Computed values

a-C29N25H23Si23 (2.001 g/cc) was studied in r2SCAN+rVV10 (remark: a learned potential made the glass; this method failed its lab check; its conductivities tend to be low), where its κ_AF at 600 K equals 0.931 W m⁻¹ K⁻¹. Within r2SCAN+rVV10, a-Ge23Sn14Te32Se31 (remark: a learned potential made the glass; this method failed its lab check; its conductivities tend to be low) is found to have a κ_AF at 100 K of 0.140 W m⁻¹ K⁻¹, a κ_AF at 150 K of 0.146 W m⁻¹ K⁻¹, a κ_AF at 200 K of 0.149 W m⁻¹ K⁻¹, a κ_AF at 250 K of 0.150 W m⁻¹ K⁻¹, a κ_AF at 400 K of 0.151 W m⁻¹ K⁻¹ and a κ_AF at 500 K of 0.151 W m⁻¹ K⁻¹. Within r2SCAN+rVV10, amorphous 95In2O3–5Al2O3 (mol%) (remark: a learned potential made the glass; this method failed its lab check; its conductivities tend to be low) is found to have a κ_AF at 600 K of 0.879 W m⁻¹ K⁻¹. amorphous 58.2Al2O3–23.6Na2O–18.2SiO2 (mol%) was studied in r2SCAN+rVV10 (remark: a learned potential made the glass; this method failed its lab check; its conductivities tend to be low), where its κ_AF at 600 K equals 1.30 W m⁻¹ K⁻¹. amorphous 25Ta2O5–50ZrO2–25GeO2 (mol%) was studied in r2SCAN+rVV10 (remark: a learned potential made the glass; this method failed its lab check; its conductivities tend to be low), where its κ_AF at 100 K equals 0.397 W m⁻¹ K⁻¹, its κ_AF at 150 K equals 0.545 W m⁻¹ K⁻¹, its κ_AF at 200 K equals 0.651 W m⁻¹ K⁻¹, its κ_AF at 250 K equals 0.729 W m⁻¹ K⁻¹, its κ_AF at 400 K equals 0.860 W m⁻¹ K⁻¹ and its κ_AF at 500 K equals 0.902 W m⁻¹ K⁻¹. a-Ge15Te50S35 was studied in r2SCAN+rVV10 (remark: a learned potential made the glass; the alloy has partly unmixed; this method failed its lab check; its conductivities tend to be low), where its κ_AF at 600 K equals 0.145 W m⁻¹ K⁻¹. Within r2SCAN+rVV10, amorphous 30.1Ga2O3–49.6SnO2–20.3In2O3 (mol%) (remark: a learned potential made the glass; this method failed its lab check; its conductivities tend to be low) is found to have a κ_AF at 100 K of 0.456 W m⁻¹ K⁻¹, a κ_AF at 150 K of 0.608 W m⁻¹ K⁻¹, a κ_AF at 200 K of 0.712 W m⁻¹ K⁻¹, a κ_AF at 250 K of 0.784 W m⁻¹ K⁻¹, a κ_AF at 400 K of 0.898 W m⁻¹ K⁻¹ and a κ_AF at 500 K of 0.932 W m⁻¹ K⁻¹. amorphous As29Sb20Te51 was studied in r2SCAN+rVV10 (remark: a learned potential made the glass; this method failed its lab check; its conductivities tend to be low), where its κ_AF at 100 K equals 0.131 W m⁻¹ K⁻¹, its κ_AF at 150 K equals 0.136 W m⁻¹ K⁻¹, its κ_AF at 200 K equals 0.138 W m⁻¹ K⁻¹, its κ_AF at 250 K equals 0.139 W m⁻¹ K⁻¹, its κ_AF at 400 K equals 0.140 W m⁻¹ K⁻¹ and its κ_AF at 500 K equals 0.140 W m⁻¹ K⁻¹.